Simulation summary

With DFT-HSE06, we obtain for the complex formed by Zr at the Hf position and Lu at the Hf position (ZrHf–LuHf) in monoclinic hafnium dioxide in P2_1/c, #14 (charge +1, spin 1, about C1 symmetry, nucleus: Hf with 7 O at 2.04 to 2.20 Å, 2.11 Å from the atom with the most spin) (remark: the isotropic part lacks core polarization) an isotropic hyperfine coupling constant of ¹⁷⁷Hf of -9.88 MHz and a ¹⁷⁷Hf dipolar HFC A_dip (A∥ = A_iso + 2A_dip) of -0.37 MHz.